First-principles data

perovskite SrZrO₃ with 1 Mg and 2 Ta both substituting for Zr per 8 formula units, lowest arrangement found, stress-free, space group P-1; r2SCAN+rVV10 (remark: not checked against measurements); theoretical VBM–CBM gap 3.81 eV
bilayer of GaSe-type GaInS2 (S-Ga-In-S from the bottom) on SnS2 in AbC AbbA stacking, sites lettered from the bottom, anions in capitals, strained to a common lattice; optB86b-vdW (remark: not checked against measurements); theoretical VBM–CBM gap 0.91 eV
polar orthorhombic (Pca21) HfO2 with Gd on 6.25% of the cation sites and compensating vacancies on 1.56% of the O sites, clamped to the polar phase's (111) plane at +1% biaxial strain, in its own lowest orientation, one quasi-random Hf30Gd2O63 cell; HSE06 on r2SCAN+rVV10 geometries (remark: not checked against measurements; 4f levels left out); theoretical VBM–CBM gap (counting any defect levels) 4.95 eV
anatase TiO₂ supercell of 32 formula units with 2 Ti replaced by Al and 1 O vacancy, lowest arrangement found, stress-free, space group C2/m; DD-PBE0 on r2SCAN+rVV10 geometries (remark: not checked against measurements); theoretical VBM–CBM gap 3.70 eV
bilayer of MoSiGeN4 (N-Ge-N-Mo-N-Si-N from the bottom) on WSi2N4 in AbBcBbA CbBaBbC stacking, sites lettered from the bottom, anions in capitals, strained to a common lattice; HSE06 on r2SCAN+rVV10 geometries (remark: not checked against measurements); theoretical VBM–CBM gap 1.26 eV
bilayer of BiTeI (Te-Bi-I from the bottom) on BiTeI (I-Bi-Te from the bottom) in AcB CbA stacking, sites lettered from the bottom, anions in capitals; rev-vdW-DF2 (remark: not checked against measurements); theoretical VBM–CBM gap 1.19 eV
Pca2₁ HfO₂ with Y on 6.25% and Nb on 6.25% of the cation sites, clamped to the polar phase's (001) plane at +2% biaxial strain, in its own lowest orientation, one quasi-random Hf28Y2Nb2O64 cell; HSE06 on r2SCAN+rVV10 geometries (remark: not checked against measurements); theoretical VBM–CBM gap (counting any defect levels) 4.68 eV
perovskite cell of 8 BaTiO₃ units with 6 of its barium atoms replaced by lead, one quasi-random cell, stress-free, space group P4mm; HSE06 on r2SCAN+rVV10 geometries (remark: not checked against measurements); theoretical VBM–CBM gap 2.89 eV
Pca2₁ ZrO₂ with 6.25% Lu on cation sites, compensated by vacancies on 1.56% of O sites, clamped to the polar phase's (001) plane at -2% biaxial strain, in its own lowest orientation, one quasi-random Zr30Lu2O63 cell; HSE06 on r2SCAN+rVV10 geometries (remark: not checked against measurements); theoretical VBM–CBM gap (counting any defect levels) 4.87 eV
(Sr, W)-codoped t-Hf₀.₅Zr₀.₅O₂ (P42/nmc) with dopants on 3.12% and 3.12% of cation sites, respectively, stress-free, one quasi-random Hf15Zr15SrWO64 cell; HSE06 on r2SCAN+rVV10 geometries (remark: not checked against measurements); theoretical VBM–CBM gap (counting any defect levels) 4.32 eV
wurtzite Zn0.67Mg0.33O with Ga on 4.17% of the cation sites and compensating vacancies on 2.08% of the cation sites, stress-free, one quasi-random Zn29Mg16Ga2O48 cell, lowest unconstrained path found for polarization reversal in 48 formula units; HSE06 on r2SCAN+rVV10 geometries; theoretical VBM–CBM gap (at the transition state) 3.26 eV
Pca2₁ Hf₀.₅Zr₀.₅O₂ with 6.25% Ca on cation sites, compensated by vacancies on 3.12% of O sites, (001) film at +2% biaxial strain, one quasi-random Hf15Zr15Ca2O62 cell, lowest unconstrained path found for polarization reversal in 32 formula units; HSE06 on r2SCAN+rVV10 geometries; theoretical VBM–CBM gap (at the transition state) 5.10 eV
Pca2₁ HfO₂ with Sr on 3.12% and Ta on 6.25% of the cation sites, stress-free, one quasi-random Hf29Ta2SrO64 cell; r2SCAN+rVV10 (remark: not checked against measurements); theoretical VBM–CBM gap (counting any defect levels) 4.14 eV
Ba-doped antipolar orthorhombic Pbca Hf₀.₅Zr₀.₅O₂ with 3.12% Ba on the cation sites and 1.56% charge-compensating O vacancies on the O sites, clamped to the polar phase's (111) plane at -1% biaxial strain, in its own lowest orientation, one quasi-random Zr16Hf15BaO63 cell; HSE06 on r2SCAN+rVV10 geometries (remark: not checked against measurements); theoretical VBM–CBM gap (counting any defect levels) 5.55 eV
planar-constrained layered-hexagonal GaN:P (P on 2.08% of anion sites), stress-free, Ga48PN47 cell; DFT-r2SCAN (remark: the same calculation in HSE06 missed its lab check); theoretical VBM–CBM gap (counting any defect levels) 1.79 eV
Y-doped antipolar orthorhombic Pbca ZrO₂ with 12.5% Y on the cation sites and 3.12% charge-compensating O vacancies on the O sites, clamped to the polar phase's (001) plane at 0% biaxial strain, in its own lowest orientation, one quasi-random Zr28Y4O62 cell; HSE06 on r2SCAN+rVV10 geometries (remark: not checked against measurements); theoretical VBM–CBM gap (counting any defect levels) 5.25 eV